Relaxed structures from a DFT study of CHF3 adsorbed on amorphous HfO2 with 6.7 F per nm²

They can include metastable forms and reference structures, such as a clean host or a free molecule. Learned potentials proposed many of the starting structures, and made any amorphous part.

A slab (CF11H7Hf28O55), relaxed in r2SCAN+rVV10 with the first 49 atoms held:
102
Lattice="11.0452 0 0 -0.3012 10.8186 0 0 0 30" pbc="T T F"
H 3.936 6.808 5
O 4.146 7.473 5.655
H 0.503 1.544 6.021
H 2.618 3.776 6.006
O 1.034 0.885 6.479
O 1.971 3.436 6.627
H 6.892 8.544 6.691
O 1.544 9.102 6.869
O 9.528 8.735 7.066
Hf 3.057 7.979 7.209
H 4.377 10.627 7.22
O 2.018 6.307 7.3
O 4.565 9.685 7.311
O 6.901 8.257 7.61
Hf -0.088 9.996 7.559
O 10.165 4.413 7.75
Hf 2.333 1.742 7.914
O 4.261 1.958 7.916
Hf 1.026 4.792 7.981
H 6.879 6.044 7.958
O 9.872 0.572 8.287
O 6.962 5.309 8.578
O 7.571 2.533 8.751
Hf 8.725 8.243 8.782
O 1.72 0.124 8.932
Hf 5.617 9.168 9.042
O 1.548 3.061 9.13
Hf 8.717 4.309 9.109
O 3.958 7.954 9.117
Hf 5.618 2.347 9.356
O 9.403 6.454 9.389
O 10.53 9.066 9.431
O 5.564 0.263 9.567
Hf 8.797 1.012 9.78
O 7.66 9.826 9.836
O 0.983 5.385 9.872
O 5.046 4.194 9.951
O 6.887 7.56 9.973
O 9.74 2.813 10.215
Hf 6.206 5.764 10.69
O 1.466 8.172 10.661
Hf 0.733 10.249 10.7
Hf -0.152 6.857 10.828
Hf 0.517 3.438 10.92
O 7.726 4.499 10.956
O 4.279 2.079 11.061
O 6.846 1.814 11.203
Hf 3.387 7.977 11.179
O 5.192 9.052 11.168
O 9.951 0.183 11.26
O 0.979 1.495 11.351
O 4.182 6.146 11.359
Hf 5.161 0.319 11.648
O 10.298 5.042 11.62
O 2.77 10.19 11.58
Hf 4.039 3.959 11.816
O 9.402 8.12 11.822
Hf 7.386 8.717 11.755
O 2.055 4.095 12.187
O 6.857 6.843 12.388
Hf 7.393 3.186 12.589
O 6.698 10.466 12.553
O 5.781 4.405 12.65
O 0.412 9.891 12.731
O 0.401 6.851 12.936
Hf 10.735 1.06 12.993
O -0.034 3.139 13.244
O 2.981 8.088 13.234
O 8.801 1.787 13.306
O 4.432 0.14 13.539
O 3.809 2.734 13.543
Hf 10.304 5.118 13.61
O 8.306 4.731 13.753
Hf 10.122 8.607 13.773
Hf 2.223 10.107 13.754
O 7.864 8.651 13.931
O 1.536 1.175 14.028
O 6.434 1.953 14.026
Hf 1.927 3.295 14.125
Hf 7.791 0.273 14.221
Hf 7.491 6.603 14.24
O 9.507 10.512 14.336
O 3.33 5.161 14.382
Hf 1.912 6.853 14.403
O 9.486 6.808 14.626
O 0.872 5.023 14.834
F 5.492 7.117 14.798
Hf 4.632 1.595 14.923
O 0.957 8.605 14.864
F 3.345 0.003 15.635
F 6.304 0.138 15.672
H 7.688 3.346 15.791
F 5.237 3.507 15.821
Hf 4.637 5.492 15.79
F 2.889 2.627 15.866
F 6.793 5.529 15.914
F 9.684 3.476 16.05
F 3.181 7.051 16.052
F 8.606 1.588 16.215
C 8.497 2.953 16.402
F 4.224 5.273 17.624
F 8.312 3.15 17.691

A slab (CF11H7Hf28O55), relaxed in r2SCAN+rVV10 with the first 49 atoms held:
102
Lattice="11.0452 0 0 -0.3012 10.8186 0 0 0 30" pbc="T T F"
H 3.936 6.808 5
O 4.146 7.473 5.655
H 0.503 1.544 6.021
H 2.618 3.776 6.006
O 1.034 0.885 6.479
O 1.971 3.436 6.627
H 6.892 8.544 6.691
O 1.544 9.102 6.869
O 9.528 8.735 7.066
Hf 3.057 7.979 7.209
H 4.377 10.627 7.22
O 2.018 6.307 7.3
O 4.565 9.685 7.311
O 6.901 8.257 7.61
Hf -0.088 9.996 7.559
O 10.165 4.413 7.75
Hf 2.333 1.742 7.914
O 4.261 1.958 7.916
Hf 1.026 4.792 7.981
H 6.879 6.044 7.958
O 9.872 0.572 8.287
O 6.962 5.309 8.578
O 7.571 2.533 8.751
Hf 8.725 8.243 8.782
O 1.72 0.124 8.932
Hf 5.617 9.168 9.042
O 1.548 3.061 9.13
Hf 8.717 4.309 9.109
O 3.958 7.954 9.117
Hf 5.618 2.347 9.356
O 9.403 6.454 9.389
O 10.53 9.066 9.431
O 5.564 0.263 9.567
Hf 8.797 1.012 9.78
O 7.66 9.826 9.836
O 0.983 5.385 9.872
O 5.046 4.194 9.951
O 6.887 7.56 9.973
O 9.74 2.813 10.215
Hf 6.206 5.764 10.69
O 1.466 8.172 10.661
Hf 0.733 10.249 10.7
Hf -0.152 6.857 10.828
Hf 0.517 3.438 10.92
O 7.726 4.499 10.956
O 4.279 2.079 11.061
O 6.846 1.814 11.203
Hf 3.387 7.977 11.179
O 5.192 9.052 11.168
O 9.947 0.182 11.266
O 0.976 1.496 11.351
O 4.184 6.147 11.363
O 10.296 5.044 11.612
O 2.776 10.2 11.582
Hf 5.152 0.318 11.652
Hf 7.392 8.706 11.737
Hf 4.041 3.956 11.822
O 9.41 8.121 11.816
O 2.054 4.09 12.183
O 6.872 6.836 12.384
O 6.702 10.457 12.505
Hf 7.39 3.174 12.613
O 5.78 4.395 12.662
O 0.417 9.9 12.73
O 0.405 6.854 12.929
Hf 10.736 1.066 12.995
O -0.043 3.148 13.245
O 2.97 8.1 13.233
O 8.805 1.781 13.327
O 4.452 0.129 13.563
O 3.799 2.73 13.558
Hf 10.302 5.128 13.597
O 8.313 4.738 13.76
Hf 10.131 8.62 13.768
Hf 2.231 10.117 13.758
O 7.873 8.674 13.912
O 1.529 1.19 14.03
O 6.427 1.9 14.025
Hf 1.918 3.297 14.12
Hf 7.805 0.209 14.175
Hf 7.503 6.609 14.24
O 3.32 5.203 14.337
Hf 1.898 6.864 14.395
O 9.53 10.517 14.358
O 9.493 6.825 14.618
F 5.478 7.153 14.717
O 0.857 5.024 14.841
Hf 4.653 1.608 14.943
O 0.95 8.614 14.864
F 3.313 0.006 15.623
F 6.503 0.036 15.697
F 5.231 3.601 15.692
Hf 4.63 5.547 15.731
F 2.86 2.687 15.883
F 6.775 5.632 15.933
F 3.175 7.072 16.049
F 4.932 1.483 17.274
F 4.179 5.209 17.562
H 3.979 3.137 17.992
C 4.235 2.131 18.317
F 3.186 1.38 18.582
F 5.065 2.122 19.345
